Simulation summary

ZrTiPt2Si2 (P-4m2)
functional: B1WC
computed minimum vertical band gap: 2.022 eV

NbGa (No. 65)
functional: HSE12
density of states within about 0.2 eV of the Fermi energy: 0.341 states/eV per atom
Fermi velocity averaged over the Fermi surface: 6.834 10⁵ m/s

In2GaAlP3Sb (Cm), +2% biaxial strain in the (001) plane
functional: r2SCAN meta-GGA
volume per atom: 25.5 Å³/atom

Ta5Rh (No. 65)
functional: r2SCAN+SOC
density of states within about 0.2 eV of the Fermi energy: 0.712 states/eV per atom

CaPdAgZn (No. 160)
functional: GGA-PBEsol
elastic Debye temperature θD: 241.1 K

Ba2TiGeO6 (No. 225)
functional: GGA-PBEsol
remark: doubtful
hole effective mass mh* harmonically averaged over directions: 1.083 m0

SrFe2Sb2 (No. 164), in the unit cell of SrMn2Sb2
functional: HSE12s
remark: doubtful: it relaxed to a cell whose proportions differ from the given one's by over 8%
density of states within about 0.2 eV of the Fermi energy: 0.262 states/eV per atom
spin polarization near the Fermi level: -38.79 %
largest on-site spin moment: 3.671 μ_B

LaAuZnAl2 (No. 119)
functional: SOGGA
E_form: -0.54 eV per atom

HfMo3C2N2 (No. 164)
functional: GGA-PBEsol
density of states within about 0.2 eV of the Fermi energy: 0.247 states/eV per atom
Hill shear modulus: 228.0 GPa
modulus of elasticity (Hill average): 556.6 GPa
c11: 590.0 GPa
c12: 164.5 GPa
c13: 185.2 GPa

BaZrSi2O7 (No. 5)
functional: r2SCAN meta-GGA
computed band gap Eg: 4.90 eV

Pb2CdSn2S5 (No. 166), -0.75% biaxial strain parallel to (0001)
functional: PET-MAD-S 1.6 (machine-learned potential)
lowest optical phonon frequency at Γ (imaginary shown as negative): 33.08 cm⁻¹

Ta8Ni3C (No. 89)
functional: r2SCAN meta-GGA
volumetric mass density: 15.26 g/cc
mean nearest-neighbour distance: 2.490 Å
cell parameter a: 6.033 Å
unit-cell parameter c: 4.889 Å
average Ni-site bond length (10 nearest neighbors): 2.564 Å

antiperovskite Mn3ZnN (No. 221)
functional: vdW-DF-C09
net spin moment: 1.62 Bohr magnetons per atom

In4AsP3 (No. 221)
functional: GGA-PBEsol
volume per atom: 20.9 Å³/atom

NiPtF6 (No. 148), -0.75% biaxial strain parallel to (10-10)
functional: SevenNet-0 (machine-learned potential)
total energy per atom referenced to zero strain: 0.331 meV per atom
half-trace of the in-plane stress tensor (compression negative): -0.544 GPa

CuLa2N2 (No. 139)
functional: GGA-PBEsol
remark: without LO-TO splitting
highest Γ-point phonon frequency: 605 cm⁻¹

RbCl (P63/mmc)
functional: r2SCAN meta-GGA
highest Gamma-point phonon wavenumber of the calculated cell: 146.8 cm⁻¹

TiSnPtTe6 (P3m1)
functional: rVV10
bulk modulus B0: 39 GPa

NiAs-type magnesium selenide
functional: MS0
computed minimum vertical band gap: 3.446 eV
lab value: MgSe (zincblende, F-43m): band gap 4.0 eV

Y2ScGaN4 (No. 47), in the unit cell of Y2ScInN4
functional: HSE06 hybrid DFT
computed band gap Eg: 1.42 eV

MnZn3Te4 (No. 111)
functional: PET-OMat-S (machine-learned potential)
E_form: -0.39 eV per atom

half-Heusler TaFeSb (F-43m), +0.8% biaxial strain in the (111) plane
functional: DFT-LDA
volume per atom: 16.7 Å³/atom

Ti3Rh (Pm-3m)
functional: LDA+SOC
density of states within about 0.2 eV of the Fermi energy: 1.856 states/eV per atom

Cd3Hg2Se5 (No. 160)
functional: PET-OMAD-S (machine-learned potential)
remark: without LO-TO splitting
highest Γ-point phonon frequency: 191 cm⁻¹

GaAlB2N4 (No. 160)
functional: HSE12
computed minimum vertical band gap: 5.474 eV

LaCu2Al3 (P6/mmm)
functional: HSE12s
lowest optical phonon frequency at Γ (imaginary shown as negative): 114.1 cm⁻¹

Au2CdGeSe2S2 (P1)
functional: MACE-MPA-0 (machine-learned potential)
E_form: -0.27 eV per atom

Ga5AlN2Sb4 (No. 156)
functional: HSE06 hybrid DFT
lowest optical phonon frequency at Γ (imaginary shown as negative): -90.43 cm⁻¹

MgZr3P (No. 221)
functional: r2SCAN meta-GGA
volumetric mass density: 4.618 g/cc
mean nearest-neighbour distance: 2.658 Å
cell parameter a: 4.909 Å
average P-site bond length (6 nearest neighbors): 2.454 Å

Al3BP3Sb (No. 25), in the unit cell of Al3BP3As
functional: AM05
density of states within about 0.4 eV of the Fermi energy: 0.098 states/eV per atom

CaMgSe2 (No. 160)
functional: MS2
electron effective mass: 0.79 m0

Ba2SrZn (No. 99)
functional: PET-OMAD-S (machine-learned potential)
bulk modulus B0: 13 GPa